{"formula": "intermetallic CaCu2Pd2Zn2", "sg": "Imm2", "xc": "DFT (r2SCAN)", "volume [Å³ per atom]": 15.6}
{"formula": "intermetallic HfFeIrGa", "sg": "F-43m", "case": "Ir-site Co, 1-in-8 replacement", "xc": "r²SCANh+SOC", "computed widest gap near the Fermi level [eV]": 0.644, "computed gap between filled and empty levels [eV]": 0.644}
{"formula": "titanium manganese telluride Ti2MnTe6", "sg": "C2/m", "xc": "r²SCAN+rVV10", "computed band gap [eV]": 0.00}
{"formula": "intermetallic YPt2Cu", "sg": "P4/mmm", "case": "neutral Pt vacancy, 32-atom supercell, elemental reference states", "xc": "MACE-MPA-0 (machine-learned potential)", "defect formation energy [eV]": 1.73}
{"formula": "titanium hafnium tantalum selenide TiHf2TaSe8", "sg": "P2/m", "case": "Se-site Sb (site 2 of 4), 1-in-16 replacement", "xc": "optB88-vdW", "density of states within about 0.4 eV of the Fermi level [states/eV per atom]": 0.346}
{"formula": "Na2LiPSe4(100) surface", "sg": "I-4", "case": "thickness t = 10.7 Å", "xc": "HISS", "computed smallest direct gap [eV]": 3.000}
{"formula": "MgRuGa", "sg": "I4mm", "case": "(110) surface, 13.5 Å film", "xc": "DFT (r2SCAN)", "mean distance to the nearest neighbour [Å]": 2.575, "distance between the film's outermost nuclei [Å]": 11.39, "shortest distance between two atoms [Å]": 2.447}
{"formula": "rubidium potassium manganese fluoride RbK2Mn2F7", "sg": "I4/mmm", "case": "Mn-site Al, 1-in-4 replacement", "xc": "SCAN+rVV10", "remark": "not the ground state; doubtful: the moment doesn't fit the electron count, so bands are partly filled on this k-mesh", "net spin moment of the cell [μB]": 14.6, "largest spin moment on one atom [μB]": 4.603}
{"formula": "calcium gold silver nitride Ca4AuAgN2", "sg": "Pm", "xc": "sX-LDA", "computed gap between filled and empty levels [eV]": 0.000}
{"formula": "Hg3ZnS4", "sg": "Cm", "case": "(010) surface, 8.1 Å film", "xc": "HISS+SOC", "ionization potential [eV]": 6.58}
{"formula": "barium nickel oxide BaNi4O8", "sg": "R-3m", "case": "Ni-site W (site 1 of 2), 6.25% W doping", "xc": "r²SCAN+rVV10", "net spin moment of the cell [μB]": 10, "largest spin moment on one atom [μB]": 0.998}
{"formula": "fluorite-type PtAl2", "sg": "Fm-3m", "case": "(311) surface, 10.7 Å film", "xc": "DFT (PBEsol)", "remark": "doubtful", "density of states within about 0.2 eV of the Fermi level [states/eV per atom]": 0.496}
{"formula": "gadolinium copper oxide Gd2CuO4", "sg": "I4/mmm", "xc": "optPBE-vdW", "net moment [μB per atom]": 2.00}
{"formula": "manganese rhodium antimonide Mn2Rh3Sb", "sg": "P-3m1", "case": "(10-10) surface, thickness t = 11.3 Å", "xc": "MACE-MPA-0 (machine-learned potential)", "surface energy [J/m²]": 1.67}
{"formula": "Na2AcSbTe4", "sg": "P2/m", "case": "Te-site Bi (next to 2 Ac, 3 Na and 1 Sb), 1-in-16 replacement", "xc": "DFT (r2SCAN)", "substitution energy [eV]": 2.31}
{"formula": "titanium molybdenum aluminum carbide Ti2MoAlC2", "sg": "P63mc", "case": "Al-site In, 1-in-8 replacement", "xc": "DFT (r2SCAN)", "lattice constant a [Å]": 3.047, "lattice constant c [Å]": 18.59, "mean distance from the doped site to its 12 nearest neighbours [Å]": 2.969, "change in volume per atom [%]": 0.846}